Computed values

According to r2SCAN meta-GGA, chalcopyrite CuBSe2 has a lowest optical phonon at the zone centre (negative if imaginary) of 77.99 cm⁻¹, a mean lattice thermal conductivity at 300 K of 7.419 W/(m K), a lattice thermal conductivity across the c axis at 300 K of 7.042 W/(m K) and a mean lattice thermal conductivity at 300 K with a single isotope of each element of 7.671 W/(m K).